Crystal & Symmetry & Case & Method & Remark & Residual resistivity in the dilute limit (averaged over directions) [μΩ cm per at.%] \\
\hline
Al-Ni compound Al$_3$Ni & #62 & vacancy–nitrogen complex ($\mathrm{V_{Al}}$–$\mathrm{N_{i}}$), Al vacancy at Wyckoff 8d & LAK + defect scattering theory & not checked against measurements; only metastable, as the same atoms are lower as a pair & 47.3 \\
Cu-Al compound Cu$_2$Al$_3$ & #164 & vacancy–nitrogen complex ($\mathrm{V_{Al}}$–$\mathrm{N_{i}}$), Al(1a) vacancy & RPBE + defect scattering theory & not checked against measurements; only metastable, as the same atoms are lower as a pair & 28.8 \\